Computed values

r2SCAN+rVV10 predicts that BiInTe3 in P21/m has an electron occupation of the 6s subshell per bismuth atom of 2.0, an occupied Bi 6s band centre relative to the VBM of -10.79 eV, an electron occupation of the 6p subshell per bismuth atom of 2.5, an electron occupation of the 5s subshell per indium atom of 1.1, an occupied In 5s band centre relative to the VBM of -6.12 eV and an electron occupation of the 5p subshell per indium atom of 1.7.

r2SCAN+rVV10 gives C17H9ClO3 in P-1 an electron occupation of the 2p subshell per carbon atom of 2.7, an occupied C 2p band centre relative to the VBM of -4.83 eV, an electron occupation of the 1s subshell per hydrogen atom of 0.7, an occupied H 1s band centre relative to the VBM of -5.56 eV, an electron occupation of the 2p subshell per oxygen atom of 4.5 and an occupied O 2p band centre relative to the VBM of -3.74 eV.

DFT (r2SCAN) gives YPdCuZn in R3m an electron occupation of the 3d subshell per zinc atom of 10 and an occupied Zn 3d band centre relative to E_F of -7.43 eV.

r2SCAN+U gives La4NiFe3O12 in P-1 an electron occupation of the 3d subshell per iron atom of 5.6, an occupied Fe 3d band centre relative to E_F of -6.01 eV, an electron occupation of the 2p subshell per oxygen atom of 5.0 and an occupied O 2p band centre relative to E_F of -2.95 eV.

DFT (r2SCAN) gives Y2Mo4Cu3C3 in C2/c an electron occupation of the 2p subshell per carbon atom of 3.1 and an occupied C 2p band centre relative to E_F of -4.63 eV.

r2SCAN+rVV10 gives Tl2SrThCl8 in Pmmm an electron occupation of the 6s subshell per thallium atom of 2.0, an occupied Tl 6s band centre relative to the VBM of -2.87 eV, an electron occupation of the 6p subshell per thallium atom of 0.7, an electron occupation of the 6d subshell per thorium atom of 1.9, an electron occupation of the 5f subshell per thorium atom of 0.6 and an occupied Th 5f band centre relative to the VBM of -2.18 eV.

r2SCAN+rVV10 gives PdAu2Bi4 in C2/m an electron occupation of the 4d subshell per palladium atom of 9.3, an occupied Pd 4d band centre relative to E_F of -3.24 eV, an electron occupation of the 5d subshell per gold atom of 9.6, an occupied Au 5d band centre relative to E_F of -4.96 eV, an electron occupation of the 6s subshell per bismuth atom of 1.9 and an occupied Bi 6s band centre relative to E_F of -11.00 eV.

DFT (r2SCAN) gives MnGeO in P1 an electron occupation of the 3d subshell per manganese atom of 5.3, an occupied Mn 3d band centre relative to E_F of -3.44 eV, an electron occupation of the 4s subshell per germanium atom of 1.5, an occupied Ge 4s band centre relative to E_F of -8.06 eV, an electron occupation of the 4p subshell per germanium atom of 2.5 and an occupied Ge 4p band centre relative to E_F of -3.60 eV.

DFT (r2SCAN) predicts that Y2Nb2Ge2C in I4/mmm has an electron occupation of the 4p subshell per germanium atom of 3.1, an occupied Ge 4p band centre relative to E_F of -2.73 eV, an electron occupation of the 2p subshell per carbon atom of 3.2 and an occupied C 2p band centre relative to E_F of -4.02 eV.

DFT (r2SCAN) predicts that Hf2MnB2 in P4/mbm has an electron occupation of the 5d subshell per hafnium atom of 3.0, an occupied Hf 5d band centre relative to E_F of -2.61 eV, an electron occupation of the 3d subshell per manganese atom of 5.9, an occupied Mn 3d band centre relative to E_F of -1.27 eV, an electron occupation of the 2p subshell per boron atom of 2.6 and an occupied B 2p band centre relative to E_F of -2.97 eV.

DFT (r2SCAN) gives CuPdAsS2 in Cmc2_1 an electron occupation of the 4p subshell per arsenic atom of 3.2, an occupied As 4p band centre relative to E_F of -4.32 eV, an electron occupation of the 3p subshell per sulfur atom of 4.6 and an occupied S 3p band centre relative to E_F of -3.97 eV.

DFT (r2SCAN) predicts that ScCuB in Cmcm has an electron occupation of the 3d subshell per scandium atom of 1.9, an occupied Sc 3d band centre relative to E_F of -2.33 eV, an electron occupation of the 3d subshell per copper atom of 9.7, an occupied Cu 3d band centre relative to E_F of -3.12 eV, an electron occupation of the 2p subshell per boron atom of 2.7 and an occupied B 2p band centre relative to E_F of -3.23 eV.